First-principles data

KNa₂VSe₄, slab model of the (100) surface, thickness t ≈ 11 Å (ordered-cell indices), S substitution at the outermost Se sites; HSE06; electron affinity (EA): 4.04 eV
Cd2ZnS2Te (Imm2), (010) surface, 8.4 Å film; HSE12+SOC; electron affinity (EA): 3.71 eV
monoclinic CaYAgS₃(010) surface (P2₁/m, #11), 7.8 Å slab; r2SCAN; electron affinity (EA): 3.18 eV
tetragonal Sn₃Ge₂Si(100) surface (I4̄m2, #119), 6.5-Å-thick slab passivated with hydrogen; PBEsol; electron affinity (EA): 3.58 eV
trigonal arsenic selenide (P3̄m1, #164), two-dimensional structure, thickness 1 layer; r2SCAN+D3(BJ); electron affinity (EA): 4.52 eV
orthorhombic Hg₃SSe₂(100) surface (Cmc2₁, #36), 12.8 Å slab; PBEsol; electron affinity (EA): 4.93 eV
hexagonal YAlCO(112̄0) surface (P6₃mc, #186), 5.1 Å slab; r2SCAN; electron affinity (EA): 2.60 eV
trigonal MgZn₂SSe₂(112̄0) surface (P3m1, #156), 4.0 Å slab; PBEsol; electron affinity (EA): 3.38 eV
monoclinic Zn₂ZrF₈(001) surface (C2/m, #12), 4.3 Å slab; PBEsol; electron affinity (EA): 3.47 eV
orthorhombic Si₂GeSn(100) surface (Ama2, #40), 12.1-Å-thick slab passivated with hydrogen; TPSS; electron affinity (EA): 3.71 eV
Sn₂PtS₆, two-dimensional structure; r2SCAN; electron affinity (EA): 4.90 eV
orthorhombic CdHgAsBr (Pmma, #51), two-dimensional structure, 2 ML; LDA; electron affinity (EA): 4.71 eV
tetragonal NaMg₂AlS₄(100) surface (I4̄2m, #121), 15.0 Å slab; r2SCAN; electron affinity (EA): 3.53 eV
orthorhombic Rb₂LiAs(010) surface (Cmcm, #63), 8.2 Å slab; PBEsol; electron affinity (EA): 1.52 eV
monoclinic bismuth pyrotitanate(110) surface (C2/m, #12), 5.6 Å slab; r2SCAN; electron affinity (EA): 4.15 eV
PdSnSe4, neutral Se-on-Sn antisite in a sheet, 36-atom cell; r2SCAN; electron affinity (EA): 5.19 eV
FeAsSe (P21/c), (010) surface, 5.8 Å film; r2SCAN+rVV10; electron affinity (EA): 4.69 eV
tetragonal Fr₂HgF₂Cl₂(001) surface (I4/mmm, #139), 8.0 Å slab; optPBE-vdW; electron affinity (EA): 3.09 eV
rhombohedral Pb₃SnS₃Se(112̄0) surface (R3m, #160), 6.3 Å slab; HSE06 (remark: doubtful: the cell's symmetry or starting geometry may have kept it from a lower structure); electron affinity (EA): 3.66 eV
hexagonal RbCaCO₃F(112̄0) surface (P6̄m2, #187), 10.2 Å slab; GAM; electron affinity (EA): 1.49 eV
hexagonal americium(III) chloride(0001) surface (P6₃/m, #176), 8.2 Å slab; LDA+U; electron affinity (EA): 5.98 eV
tetragonal In₄AlAs₅(100) surface (I4̄, #82), 19.0 Å slab; BEEF-vdW; electron affinity (EA): 3.97 eV
orthorhombic Rb₂MgHF₃(100) surface (Immm, #71), 4.0 Å slab; MS0; electron affinity (EA): 0.49 eV
HfZr₂S₃Se₃, two-dimensional structure; HSE06 (remark: doubtful); electron affinity (EA): 4.95 eV